Calculated properties

| formula | space group | theory | result |
|---|---|---|---|
| NiCa2SrBa | #123 | r2SCAN | energy of formation 0.0 eV per atom |
| AgGdBaTe2Se | #63 | r2SCAN+rVV10 | mean electron mass 0.58 electron masses |
| GaCu3Ni | #63 | r2SCAN | interband ε2 (0.5 eV) 54; interband ε2 (0.75 eV) 35; interband ε2 (1 eV) 34; interband ε2 (1.25 eV) 31; interband ε2 (1.5 eV) 23; interband ε2 (2 eV) 17 |
| PdO2 | #166 | r2SCAN+rVV10 | mean electron mass 0.88 electron masses |
| TlBaUS4 | I4mm | HSE06 | computed band gap 2.1 eV |
| AlMnV | #107 | r2SCAN | plasma frequency 3.01 eV; rms Fermi velocity 4.05 ×10⁵ m/s; resistivity times mean free path 23.1 ×10⁻¹⁶ Ω m²; lowest plasma frequency 0.67 eV; highest plasma frequency 3.65 eV; resistivity times mean free path along best axis 15.7 ×10⁻¹⁶ Ω m² |
| IrNbCa | #129 | r2SCAN | interband ε2 (3 eV) 8.4; interband ε2 (5 eV) 12 |
| Co2TaB | #14 | r2SCAN | net moment 0.0 μB per atom |